| formula | space group | case | method | remark | result |
|---|---|---|---|---|---|
| alpha-Al$_2$O$_3$ | - | Cu-N pair (Cu$_\text{i}$–N$_\text{O}$), charge -1, spin 1/2, about C1 symmetry, nucleus: Cu with 1 N at 1.93 Å, 3 O at 2.01 to 2.29 Å and 2 Al at 2.12 to 2.25 Å, part of the defect, 2.12 Å from the atom with the most spin | DD-PBE0 on HSE06 geometries | transition-metal guests' couplings missed their lab check; this charge is never the stable one | ⁶³Cu isotropic hyperfine constant 2581 MHz; ⁶³Cu anisotropic hyperfine constant b (A∥ = a + 2b) 77.2 MHz |
| wurtzite ZnO | No. 186 | S-Cu pair (S$_\text{O}$–Cu$_\text{Zn}$), charge +2, spin 1/2, about C1 symmetry, nucleus: Cu with 2 O at 1.82 Å, 1 S at 2.18 Å and 2 Zn at 2.59 to 2.72 Å, part of the defect and with the most spin | HSE06 | transition-metal guests' couplings missed their lab check; much of the isotropic part may be the PAW potential's error; the orbital term is left out, and may be large | ⁶³Cu isotropic hyperfine constant -95.8 MHz |
| monoclinic HfO$_2$ | No. 14 | Cu-Sn pair (Cu$_\text{i}$–Sn$_\text{Hf}$), charge 0, spin 1/2, about C1 symmetry, nucleus: Cu with 3 O at 1.97 to 2.03 Å, 1 Sn at 2.45 Å and 2 Hf at 2.75 Å, part of the defect, 2.45 Å from the atom with the most spin | r²SCAN on HSE06 geometries | transition-metal guests' couplings missed their lab check; this charge is never the stable one; much of the isotropic part may be the PAW potential's error; the orbital term is left out, and may be large | ⁶³Cu isotropic hyperfine constant 276 MHz |